{"formula": "Co3Ta", "sg": "P63/mmc", "case": "(10-10)-oriented surface, 8.8-Å-thick slab", "xc": "SOGGA", "magnetization M [μB per atom]": 0.57}
{"formula": "AlGaIn4Sb6", "sg": "P3m1", "case": "tin replacing indium (site 2 of 4), Sn doping level: 25%", "xc": "HSE06", "calculated E_gap (HOMO-LUMO) [eV]": 0.000}
{"formula": "Al5In", "sg": "P4/mmm", "case": "(1 1 0)-oriented surface, 6.3-Å-thick slab", "xc": "r2SCAN", "γ_surf [J/m^2]": 0.79}
{"formula": "CdTe2Zn", "sg": "P3m1", "xc": "HISS+SOC", "calculated maximum gap around the Fermi energy [eV]": 1.682, "calculated E_gap (HOMO-LUMO) [eV]": 1.682}
{"formula": "MnNi5P", "sg": "P4/mmm", "case": "neutral phosphorus-site vacancy, supercell of 28 atoms", "xc": "PBEsol", "density of electronic states g(E) within roughly 0.4 eV on either side of the Fermi level [states/eV per atom]": 1.089, "near-E_F spin polarization [%]": 25.47, "total magnetic moment per cell [Bohr magnetons]": 14.86, "maximum spin magnetic moment on a single atom [Bohr magnetons]": 3.161}
{"formula": "YSnSbO6", "sg": "P-31m", "xc": "r2SCAN", "density [g/cm³]": 5.917, "avg. NN distance r_NN [Å]": 2.049, "cell parameter a [Å]": 5.299, "lattice parameter c [Å]": 9.819, "average nearest-neighbor distance around Y (CN = 3) [Å]": 2.182}
{"formula": "Br6K3La", "sg": "R-3", "case": "(11-20)-oriented surface, 16.5-Å-thick slab", "xc": "HSE06", "γ_surf [J/m^2]": 0.19}
{"formula": "KNaMoO2F4", "sg": "P4/nmm", "case": "(100) surface, 9.0 Å film", "xc": "BLYP", "remark": "doubtful: it includes the strain energy of another functional's geometry", "γ_surf [J/m^2]": 0.25}